crystal, system, functional, remark, Bader charge of the reacting C atom at the transition state [e], Bader charge of the reacting H atom at the transition state [e]
bare (0001) face of ruthenium, "reaction Ru(tmm)(CO)3 → C7H5O3Ru* + H* (by C-H scission; Ru(tmm)(CO)3 = tricarbonyl(trimethylenemethane)ruthenium) at a full inhibitor layer of ethanethiol (bound by EtSH → C2H5S* + ½ H2; 6.3 per nm²), less one molecule per cell,, 1.57 nm² periodic slab model", r²SCAN+rVV10, "an unconfirmed saddle; the inhibitors move aside, over an unknown barrier", -0.29, -0.06